DFT results

| compound | method | result |
|---|---|---|
| homogeneous gas reaction in which TaH2Cl3 and SiH4 swap ligands to yield TaH3Cl2 and SiH3Cl | ωB97X-D3(BJ) | Ta-H distance (new bond in the first product) 1.73 Å; Ta-H Mayer bond order (new bond in the first product) 0.95; Hirshfeld charge on the Ta in the first product 0.52 e; Si-Cl distance (new bond in the second product) 2.05 Å; Si-Cl Mayer bond order (new bond in the second product) 1.13; Hirshfeld charge on the Si in the second product 0.34 e |
| gas-phase ligand metathesis Ta(N(CH3)2)5 + SiH2Cl2 → TaH(N(CH3)2)4 + SiHCl2N(CH3)2 | ωB97X-D3(BJ) | Ta-H distance (new bond in the first product) 1.78 Å; Ta-H Mayer bond order (new bond in the first product) 0.99; Hirshfeld charge on the Ta in the first product 0.65 e; Si-N distance (new bond in the second product) 1.69 Å; Si-N Mayer bond order (new bond in the second product) 1.24; Hirshfeld charge on the Si in the second product 0.37 e |